{"compound": "bixbyite-type In2O3(111) prehydroxylated with 3.4 OH/nm² in bridge sites, after uptake of 4.5 HCl/nm²", "system": "1.78 nm² cell", "method": "r2SCAN+rVV10", "remark": "a rebuilt layer, which a real surface needn't reach; from a provisional projection", "baseline mean ICOHP per surviving In–O back bond, prior to modification, surface In that goes on to bond 1 added Cl [eV]": -3.63, "mean ICOHP of the intact In–O back bonds after modification, for surface In bonded to 1 added Cl [eV]": -3.41}
{"compound": "wurtzite ZnO with 4.17% Ca on the cation sublattice", "system": "stress-free, one quasi-random Zn46Ca2O48 cell", "method": "hybrid DFT (HSE06)", "remark": "the same calculation in r2SCAN+rVV10 missed its lab check", "ε_xx^∞ (x ⊥ c)": 3.69, "high-frequency dielectric constant parallel to the c axis": 3.74}
{"compound": "B on the Si sublattice at the (011) twin in C54 TiSi2", "system": "3.53 solute atoms per nm², with a the shortest axis and c the longest", "method": "PBEsol + Landauer transport", "remark": "the same calculation in r2SCAN missed its lab check on pure metals' clean boundaries; may not be converged", "impurity-induced excess boundary resistance (resistance × area) [fΩ m²]": 0.015, "area-specific resistance [fΩ m²]": 0.799, "average reflection probability R [%]": 32.8, "Landauer conductance per unit area [×10¹⁵ S/m²]": 0.4107}
{"compound": "IGZO", "space_group": "P2/m", "system": "vacancy–hydrogen complex (V_In–H_i), with its cations ordered, in its lowest form at each charge", "method": "DD-r2SCAN", "remark": "not checked against measurements", "relaxation volume in charge state -2 with the Fermi level at the valence band maximum [Å^3]": 0.2, "relaxation volume of the defect with charge -2, electron chemical potential at the CBM [Å^3]": -7.2, "biaxial strain coefficient of the formation energy ((001) plane, tensile strain positive) in charge state -2, Fermi energy at the valence-band maximum [meV/%]": -21, "dE_f/dε (uniaxial stress ∥ [100], tensile ε > 0, q = -2, E_F = E_VBM) [meV/%]": 20}
{"compound": "Si(100)-(2×1), with one F on each dimer atom", "system": "etch step (*Si)CF3 + F2(g) → *SiF + CF4(g) (F2 breaking the last C-Si back bond; once the site has reacted with 2 F2; C in place of the reacting Si atom), 1.18 nm² cell", "method": "RPBE//r2SCAN+rVV10", "remark": "not checked against measurements; may include the relief of strain in an etched pit", "E_rxn (non-interacting products minus non-interacting reactants) [eV]": -6.73}
{"compound": "gaseous AlCl2F", "system": "10 Pa in 100 Pa of N2", "method": "unimolecular rate theory on r2SCAN-D4//PBE0-D3(BJ)", "remark": "the same calculation in ωB97M-V missed its lab check on main-group rates", "log10 of an upper bound on the total one-step unimolecular decomposition rate in s⁻¹ at 100 °C": -52.1, "log10 of an upper bound on the total one-step unimolecular decomposition rate in s⁻¹ at 200 °C": -38.4, "log10 of an upper bound on the total one-step unimolecular decomposition rate in s⁻¹ at 300 °C": -29.5, "log10 of an upper bound on the total one-step unimolecular decomposition rate in s⁻¹ at 400 °C": -23.3}
{"compound": "amorphous In-Ga-Zn oxide (In:Ga:Zn = 2:2:1)", "system": "O atom (bonded to 1 In and 2 Ga; 3.42 Å from the defect) at interstitial H (charge -1; as H on metal; nearest metals In at 1.9 Å, In at 2.0 Å, In at 2.2 Å, Zn at 2.9 Å and Ga at 3.2 Å)", "method": "DFT (r2SCAN)", "remark": "such values missed their lab check; a learned potential made the glass; usually not the lowest form at this charge", "¹⁷O quadrupole coupling constant (C_Q) [MHz]": 5.72, "quadrupole asymmetry parameter η": 0.12}
{"compound": "HfZrO4", "space_group": "Pc", "system": "C on O's site next to a vacancy of O, polar orthorhombic phase, Hf and Zr in alternate (001) planes, charge 0, on the O site with 2 Zr at 2.03 to 2.16 Å and 1 Hf at 2.13 Å and the O site with 2 Zr at 2.04 to 2.16 Å and 1 Hf at 2.13 Å, atom: O with 2 Hf at 2.09 to 2.15 Å and 1 Zr at 2.10 Å, 2.6 Å from the defect", "method": "PBEsol ΔSCF on r2SCAN geometries", "remark": "such values missed their lab check", "O 1s core-level shift relative to the same site in the perfect crystal [eV]": 0.23, "O 1s core-level shift with respect to the site-averaged pristine bulk value [eV]": 0.00}